Calculated properties

With r²SCAN, we obtain for Mn at the Σ13 (31-40)[0001] symmetric tilt grain boundary in hcp Ru (one solute atom per 0.83 nm²) (remark: not checked against measurements; the host has moments that may be an artifact) a free-surface segregation energy, ΔE_seg^FS, relative to substitutional solute in bulk Ru, for the lowest-energy site on either fracture surface (negative = segregation favored) of -1.12 eV.